Simulation summary

monoclinic BaSiAs₂ (C2/c, no. 15) / r2SCAN+rVV10 / hole mass (along b): 1.1 m_e / hole mass (at 3° from the normal to the bc plane): 1.1 m_e / hole mass (at 3° from c): 5.0 m_e
orthorhombic potassium copper plutonium sulfide KCuPu₂S₄ (Cmcm, no. 63) / r2SCAN / hole mass (along c): 1.5 m_e / hole mass (along a): 1.8 m_e
Ag2PbPuBr8 (P-1) / r2SCAN+rVV10 / hole mass (along [1−1−1]): 1.0 m_e / hole mass (at 2° from [1−11]): 2.2 m_e / hole mass (at 13° from [110]): 24 m_e
Mg2NiO4 (Imma) / r2SCAN+U / hole mass (along b): 1.1 m_e / hole mass (along c): 3.5 m_e